Calculations on Ruddlesden-Popper-type Ca$_{2}$ZrO$_{4}$ ((001) film, in-plane strain ε$_{xx}$ = ε$_{yy}$ = -2%, space group Pbca, ideal RP cell frame with a ≤ b) with PBEsol on r²SCAN+rVV10 geometries (remark: not checked against measurements) yield an average oxygen Born charge along a of -2.60 e, a site-averaged b-axis Born effective charge of oxygen of -2.60 e and a site-averaged BEC of O along c of -2.48 e.
Calculations on a Ta atom (in C8H24N4Ta; bonded to 4 N, and to 2 Mo of the surface) of reacted Ta(NMe2)5 (split into C8H24N4Ta (on Mo) and C2H6N (on Mo)) on pristine Mo(110) (coverage = 0.89/nm2) with r²SCAN ΔSCF on r²SCAN+rVV10 geometries (remark: not checked against measurements; other products may be lower; less sure for a transition metal in a compound) yield a core-level Ta 4f7/2 binding-energy shift (relative to Ta bonded to 5 N in gaseous Ta(NMe2)5, after adding the adsorbate-free surface's work function) of -1.09 eV, an initial-state part of the Ta 4f7/2 shift (relative to Ta bonded to 5 N in gaseous Ta(NMe2)5, after adding the adsorbate-free surface's work function) of 1.56 eV and a final-state (screening) part of the Ta 4f7/2 shift (relative to Ta bonded to 5 N in gaseous Ta(NMe2)5, after adding the adsorbate-free surface's work function) of -2.65 eV.
Calculations on the fcc Ir(111) / one sheet of 2H-MoS2 / fcc Ir(111) junction (listed from the bottom up, matched at 4:3:4 surface cells, strained by up to 0.7%, each crystal's close-packed rows turned from the last one's by 30° then 30°, the two leads aligned, taking the sheet's zigzag rows) with LAK + Landauer transport (remark: the same calculation in r2SCAN missed its lab check on sharp joins of pure metals; an idealized interface) yield a RA product of 1.87 fΩ m², an average probability of electron reflection of 77.4 % and a Landauer conductance per unit cross-sectional area of 0.4144 ×10¹⁵ S/m².
With harmonic transition-state theory on RPBE//rev-vdW-DF2, we obtain for the decomposition of adsorbed Mo(NH$_{3}$)F$_{3}$ to adsorbed MoF$_{3}$ and NH$_{3}$ over the Mo/N-terminated (001) surface of β-Mo$_{2}$N a log₁₀ of the forward rate constant k$_{f}$ (s⁻¹) at 200 °C of 1.8, a log₁₀ of the forward rate constant k$_{f}$ (s⁻¹) at 300 °C of 3.7 and a log₁₀ of the forward rate constant k$_{f}$ (s⁻¹) at 400 °C of 5.0.
Calculations on an O atom (in a molecule with no bond to the surface; bonded to 2 H; accepting 2 H bonds from O, donating an H bond to O) of intact adsorbed H2O on α-cristobalite SiO$_{2}$(101) surface with 4.9 single silanol groups per nm² (coverage = 0.61/nm2) with HSE06 ΔSCF on r²SCAN+rVV10 geometries (remark: its lab check passed, but had no case like this) yield an O 1s core-level binding energy (CLBE, from the surface's pre-adsorption vacuum level, aligned to one measured peak) of 539.79 eV and a XPS chemical shift of O 1s from the substrate component of 1.84 eV.
Calculations on the gas-phase reaction Ti(OtBu)4 + H2 → TiH(OtBu)3 + tBuOH with transition-state theory on ωB97M-V//PBE0-D3(BJ) (remark: not checked against measurements) yield a log10 of the pseudo-first-order rate coefficient (s⁻¹) at 200 °C under 100 Pa of the co-reactant of -13.4, a log10 of the pseudo-first-order rate coefficient (s⁻¹) at 300 °C under 100 Pa of the co-reactant of -10.5 and a log10 of the pseudo-first-order rate coefficient (s⁻¹) at 400 °C under 100 Pa of the co-reactant of -8.4.
With scalar-relativistic PBE0, we obtain for the isolated neutral F–La diatomic system (lowest-energy electronic solution found, vs. two non-interacting atoms) (remark: not checked against measurements) an interaction potential at an internuclear distance of 0.6 Å of 547.0 eV, an interaction potential at an internuclear distance of 0.7 Å of 333.9 eV, an interaction potential at an internuclear distance of 0.8 Å of 198.9 eV, an interaction potential at an internuclear distance of 0.9 Å of 115.8 eV, an interaction potential at an internuclear distance of 1 Å of 66.53 eV and an interaction potential at an internuclear distance of 1.1 Å of 37.62 eV.
With PBEsol, we obtain for the perovskite modification of GdScO$_{3}$ ((001) film, -2% epitaxial strain, P21/m structure, pseudocubic cell with a ≤ b) (remark: not checked against measurements) a lattice parameter a of 3.860 Å, a cell length b of 3.860 Å, a length of lattice vector c of 4.014 Å, a V$_{cell}$/Z of 59.74 Å^3, a mean bridging-anion bond angle between neighbouring octahedra of 141.0 ° and a maximum angular distortion of the unit cell from 90° of 2.9 °.
Calculations on the reaction NH3(g) → NH2* + H* (dissociative adsorption) at two bonded surface atoms (bare Si and bare Si) on otherwise H-covered Si(110) (1.25 nm² cell) with transition-state theory on HSE06-D3(BJ)//r²SCAN+rVV10 with a CCSD(T) cluster correction (remark: r2SCAN+rVV10 missed its lab check on barriers) yield a log10 k$_{ads}$→TS (k in s⁻¹) at 800 °C of 8.0 and a log10 k$_{ads}$→TS (k in s⁻¹) at 1000 °C of 8.8.
With optB88-vdW//rev-vdW-DF2, we obtain for the reaction Si2* → 2 Si* on Al-terminated θ-CuAl2(001) (remark: not checked against measurements) a reaction energy E$_{rxn}$, non-interacting separate adsorbates of -0.64 eV.
With HSE06 (relaxed in HSE06), we obtain for H_i in amorphous In$_{2}$O$_{3}$ (180-atom model no. 2, E$_{F}$ = E$_{CBM}$, chemical potential from ½H$_{2}$) (remark: a learned potential made the glass; the activation energy is too high, to judge by measurements) a combined formation (lowest) and long-range migration energy, E$_{f}$ + E$_{b}$, in the +1 charge state of -0.43 eV.
Calculations on perovskite SrTiO$_{3}$ with 1 Ti replaced by Zr in a supercell of 4 formula units ((001) film commensurately strained to SrMoO$_{3}$, P1 symmetry, pseudocubic coordinates with a ≤ b) with PBEsol (remark: not checked against measurements; for one orientation of the dopants) yield a lattice parameter a of 3.951 Å, a cell length b of 3.951 Å, a length of lattice vector c of 3.964 Å, a V$_{cell}$/Z of 61.88 Å^3, a mean bridging-anion bond angle between neighbouring octahedra of 165.2 ° and a maximum angular distortion of the unit cell from 90° of 0.1 °.
Calculations on hexagonal AlN (aluminum nitride) (No. 186) (wurtzite, (10-10)[0001] shear, all other stress components relaxed) with r²SCAN (remark: past the first instability in r2SCAN) yield a minimum eigenvalue of the acoustic tensor at 28% shear strain of -4.4 GPa.
With HSE06 ΔSCF on r²SCAN geometries, we obtain for an O atom (of a hydroxyl; neighbours Zn at 2.10 Å (which has 4 O), In at 2.28 Å (5 O), In at 2.36 Å (6 O); H at 0.998 Å; 1.0 Å from the defect) at interstitial H (charge +1; as a hydroxyl; nearest metals Zn at 2.5 Å, In at 2.6 Å, In at 2.7 Å, In at 3.1 Å and Ga at 3.2 Å) in amorphous In-Ga-Zn oxide (In:Ga:Zn = 5:1:6) (remark: a learned potential made the glass; without the cell's charged background, about 0.2 eV higher per unit of positive charge) an O 1s XPS binding energy shift vs. the mean over O atoms in the defect-free film of 1.20 eV.
With RPBE//rev-vdW-DF2, we obtain for the elementary step *Cu(P(CH$_{3}$)$_{3}$)(acac) → *Cu(acac) + *P(CH$_{3}$)$_{3}$ over Cu(111) (acac: acetylacetonate) (remark: this method puts whole depositions too far uphill) a reaction energy E$_{rxn}$, non-interacting separate adsorbates of -0.36 eV.
With RPBE + a Boltzmann size-effect model, we obtain for cubic AlPdLi$_{2}$ (No. 216) (no grain boundaries, completely diffuse surface scattering, orientation average) (remark: not checked against measurements; its bulk resistivity comes from a calculation that missed its lab check) a film resistivity ρ at t = 5 nm, T = 295 K of 15.9 μΩ cm, a film resistivity ρ at t = 10 nm, T = 295 K of 12.0 μΩ cm, a film resistivity ρ at t = 20 nm, T = 295 K of 9.94 μΩ cm and a film resistivity ρ at t = 50 nm, T = 295 K of 8.70 μΩ cm.
With r²SCAN, we obtain for an O atom (bonded to 1 Ga and 2 Zn; 3.61 Å from the defect) at an O vacancy (charge 0; the missing O was bonded to 1 In and 2 Ga; nearest metals Ga at 1.5 Å, In at 1.7 Å, Ga at 2.5 Å, Zn at 3.3 Å and In at 3.4 Å) in reduced-density amorphous InGaZnO$_{4}$ (ρ = 5.53 g cm⁻³) (remark: not checked against measurements; a learned potential made the glass; with the core hole its sign may differ) an O 1s XPS binding energy shift (initial-state approximation) referenced to the mean of all O sites in the defect-free film of -0.41 eV and an O 1s BE shift (initial state only, same atom, defective minus pristine) of -0.23 eV.
With rev-vdW-DF2, we obtain for gaseous Al2C14H42N4, the dimer of Al(C7H18N2)H3 (C7H18N2 has SMILES CN(C)CCCN(C)C) (from the crystal with space group Pbca, 8 formula units per primitive cell) a molecular dipole moment of 1.35 D.
Calculations on hydrogen incorporated on the nitrogen sublattice (HN) in TiN (titanium nitride) with PBEsol (remark: not checked against measurements) yield a hydrostatic strain-induced shift in formation energy at ΔV/V = -1.5% of -14 meV, a hydrostatic strain-induced shift in formation energy at ΔV/V = +1.5% of 6 meV, a formation energy shift under -2% in-plane biaxial strain on (001) of -57 meV, a formation energy shift under +2% in-plane biaxial strain on (001) of -10 meV, a ΔE^f (σ ∥ [100], ε = -1%) of -7 meV and a ΔE^f (σ ∥ [100], ε = +1%) of 2 meV.
Calculations on the gas-phase reaction MoOF4 + H2 → Mo(O)HF3 + HF with ωB97M-V//PBE0-D3(BJ) (remark: not checked against measurements) yield a ΔH^‡ at 298 K for one step, referenced to isolated reactants of 166.9 kJ mol⁻¹, a one-step Gibbs free energy barrier at 298 K and 1 bar relative to the separated reactants of 200 kJ mol⁻¹, a one-step Gibbs free energy barrier at 500 K and 1 bar relative to the separated reactants of 223 kJ mol⁻¹ and a one-step Gibbs free energy barrier at 700 K and 1 bar relative to the separated reactants of 247 kJ mol⁻¹.
Calculations on Hf$_{0.5}$Zr$_{0.5}$O$_{2}$ in the tetragonal P42/nmc structure with Sc replacing 6.25% of the cations, charge-balanced by vacancies on 1.56% of the O sites (on a (001) polar-phase template at 0% epitaxial strain, in its own energetically favored orientation, one Hf$_{15}$Zr$_{15}$Sc$_{2}$O$_{63}$ quasirandom configuration) with r²SCAN+rVV10 yield a mean net Bader charge of Sc of 2.13 e, a mean net Bader charge of Hf of 2.73 e, a mean net Bader charge of Zr of 2.69 e and a mean net Bader charge of O of -1.36 e.
With HSE06, we obtain for vanadium (V, which isn't a vacancy) on Al's site in α-Al2O3 (R-3c) (remark: this method missed its lab check on levels) a zero-phonon line for hole capture in charge state -1 of 5.09 eV, a relaxation energy for hole capture in charge state -1 of 1.10 eV, a ⟨ħω⟩ (h⁺ capture, initial q = -1) of 93 meV, a lower bound on the Huang–Rhys factor S for hole capture in charge state -1 of 11.9, a classical energy barrier for hole capture by multiphonon emission at charge -1 of 3.61 eV and a peak photon energy emitted if hole capture by the -1 charge state is radiative of 3.99 eV.
With PW6B95-D3(BJ)//ωB97X-D3(BJ), we obtain for the entrance complex for the MoO$_{2}$Br + CH$_{3}$Br abstraction channel of the gas-phase MoO$_{2}$Br$_{2}$ + CH$_{3}$ reaction (total electron spin 1/2) (remark: not checked against measurements) a relative enthalpy at 298 K (vs. separated reactants) of -9.7 kJ mol⁻¹.
Calculations on Ge-substituted Pca2₁ ZrO$_{2}$, 6.25% of cation sites (on a (001) polar-phase template at +2% epitaxial strain, in its own energetically favored orientation, one Zr$_{30}$Ge$_{2}$O$_{64}$ quasirandom configuration) with HSE06 on r²SCAN+rVV10 geometries (remark: not checked against measurements) yield a ΔE relative to the polar Pca2_1 film of -12.7 meV per formula unit.
With HSE06, we obtain for a substitutional H on an O site in amorphous indium gallium oxide (In/Ga = 2/1) (mean value over the sites) (remark: a learned potential made the glass; not checked against measurements; leaves out levels buried in the valence band, so may be too shallow; some of its traps are shallow in r2SCAN, and may ionise in a larger cell) an occupied Kohn–Sham defect level relative to the CBM, q = -1 of -0.67 eV.
With harmonic transition-state theory on optB88-vdW//rev-vdW-DF2, we obtain for the dissociation of adsorbed CH$_{2}$CNHCH into adsorbed CH$_{2}$CNHC and H on Rh(111) (remark: the same calculation in rev-vdW-DF2 missed its lab check on barriers) a log₁₀ of the forward rate constant k$_{f}$ (s⁻¹) at 200 °C of 4.9, a log₁₀ of the forward rate constant k$_{f}$ (s⁻¹) at 300 °C of 6.3, a log₁₀ of the forward rate constant k$_{f}$ (s⁻¹) at 400 °C of 7.4 and a log10 of the backward rate constant in site⁻¹ s⁻¹ at 300 °C and unit coverages of 7.5.
Calculations on the ligand transfer F* + AlCl(CH3)2 → CH3* + AlFCl(CH3), which hands CH3 to a top Hf atom (originally bonded to 5 F and 3 O; already with 1 CH3 in place of as many F) on m-HfO$_{2}$(-111) fluorinated to 18.3 F per nm² (simulation cell with a 1.31 nm² cross-section parallel to the surface) with rev-vdW-DF2//r²SCAN+rVV10 (remark: not checked against measurements; a surface atom is also pulled from its site; the starting surface has a lower form; the surface is metastable, as it has a lower form) yield a final-state energy before desorption, relative to the separated reactants of -1.03 eV.
Calculations on an O atom (bonded to 2 Ga and 1 Zn; 3.32 Å from the defect) (the higher in coupling of 2 such) at an O vacancy holding one H (charge -1; as H on metal; the missing O was bonded to 3 Ga; nearest metals Ga at 1.3 Å, Ga at 2.0 Å, Ga at 2.4 Å, Ga at 3.0 Å and Ga at 3.5 Å) in a-Ga-Zn-O (cation ratio Ga:Zn = 5:1) with r²SCAN (remark: such values missed their lab check; a learned potential made the glass; metals trap two of the electrons, and in HSE06 such forms are almost never as stable as charge +1) yield a nuclear quadrupole coupling constant C_Q of ¹⁷O of 5.44 MHz and an electric-field-gradient (EFG) asymmetry η of 0.35.
With ωB97M-V/SMD//B3LYP-D4, we obtain for the second TS in the aqueous Si-O bond-breaking reaction between HF and the Si(OSiH$_{3}$)$_{2}$(OCH$_{3}$)-OSiH$_{3}$ cluster model of SiO$_{2}$ (3 further explicit waters, etchant at 1 mol/L, associative path; at this point: H transfer) a Wiberg index of the scissile Si–O bond to the leaving group of 0.46, an IAO charge on the central Si atom of 1.89 e and a leaving-oxygen IAO charge of -0.93 e.
With HISS, we obtain for a defect pair of carbon on a lattice site and a hydrogen interstitial defect (C$_\text{Ge}$–H$_\text{i}$) in Ge (germanium) (M$_{tot}$ = 1 μ_B at q = 0, M$_{tot}$ = 0 μ_B at q = -1, metastable state at q = -1) a generalised configuration coordinate offset ΔQ between the 0 and -1 charge states of 3.42 amu^½ Å and a maximum atomic displacement between charge states 0 and -1 of 0.29 Å.
Calculations on one Sr atom on a substrate-free 1T-SnS$_{2}$ single layer with an isolated S vacancy in the upper atomic plane of S with HSE06+rVV10 on r²SCAN+rVV10 geometries (remark: not checked against measurements; the highest hop lies on one face, not in the crossing) yield a through-sheet diffusion barrier from the deepest site of 2.03 eV.
Calculations on hexagonal Sc$_{7}$P$_{3}$ (No. 186) with rev-vdW-DF2 yield a V/N of 19.4 A^3/atom.